crystal  system  functional  remark  diffusion activation energy ED [eV]
an extra B atom in amorphous Ti60Ni40  in one cell, at the highest saddle of the easiest endless path, with nearby atoms Ni 1.88, Ni 1.93, Ti 2.17, Ti 2.23, Ti 2.25, Ti 2.41 Å away, without zero-point energy  PBEsol on rescaled r²SCAN geometries  not checked against measurements; a most stable site has a host atom moved to another place, and a lower one may have been missed; the chain of hops may not join up in DFT; a learned potential made the glass  2.17
added boron atom in amorphous WSi2  single-cell result, rate-determining transition state of the easiest path percolating through the periodic cell, local environment Si 1.96, W 2.08, W 2.13, W 2.18 Å, without zero-point energy  RPBE on rescaled r²SCAN geometries  not checked against measurements; the glass itself settled at a site, which makes this unsure; a site's energy may be too low, if the glass itself settled; a most stable site has a host atom moved to another place, and a lower one may have been missed; for H in metallic glasses such barriers are mostly above the measured ones; a learned potential made the glass  2.19
added chlorine atom in amorphous Ta50C25N25  in one cell, at the highest saddle of the easiest endless path, with nearby atoms Ta 2.44, Ta 2.48, C 2.49, Ta 2.51, Ta 2.62, N 2.70, C 2.76, N 2.77, C 2.79, Ta 2.83, Ta 3.00 Å away, without zero-point energy  RPBE on rescaled r²SCAN geometries  not checked against measurements; a site's energy may be too low, if the glass itself settled; a most stable site has a host atom moved to another place, and a lower one may have been missed; for H in metallic glasses such barriers are mostly above the measured ones; a learned potential made the glass  5.06
added chlorine atom in amorphous Mo2C  not ZPE-corrected, mean across cells  r2SCAN  not checked against measurements; a site's energy may be too low, if the glass itself settled; a most stable site has a host atom moved to another place, and a lower one may have been missed; an unconverged hop may be higher; the glass itself settled at a site, which makes this unsure; for H in metallic glasses such barriers are mostly above the measured ones; a learned potential made the glass  3.52